First-principles data

| crystal | system | functional | remark | ¹⁷O NMR quadrupolar coupling parameter C_Q [MHz] |
|---|---|---|---|---|
| a-InGaZnO4 at a low density of 5.24 g/cm³ | O atom (bonded to 1 In and 2 Ga; 3.16 Å from the defect) at an O vacancy (charge +2; the missing O was bonded to 2 Ga and 1 Zn; nearest metals Ga at 2.2 Å, Zn at 2.3 Å, Ga at 2.6 Å, Zn at 3.0 Å and Ga at 3.3 Å) | HSE06 on r2SCAN geometries | such values missed their lab check; a learned potential made the glass; the structure isn't a minimum in HSE06; includes a lasting rearrangement of the glass | 6.64 |